First-principles data

When Bi2Pb4S7 (space group Cmcm) is calculated with r²SCAN+rVV10, the density is 7.22 g/cm³, the energy above competing phases is 11 meV/atom and the cohesive energy is 3.58 eV/atom.

We ran DFT (r2SCAN) on HfNY2 (space group Immm) and found that its density is 6.95 g/cm³, its energy above competing phases is 87 meV/atom, its cohesive energy is 5.77 eV/atom and its states at Fermi level is 0.61 per eV per atom.

When B2 CaPd is calculated with r²SCAN+rVV10, the density is 5.76 g/cm³, the cohesive energy is 3.97 eV/atom and the states at Fermi level is 0.324 per eV per atom.

We ran r²SCAN+rVV10 on AsTe3Y4 (space group Cmmm) and found that its density is 6.04 g/cm³, its energy above competing phases is 18 meV/atom, its cohesive energy is 5.16 eV/atom and its states at Fermi level is 0.42 per eV per atom.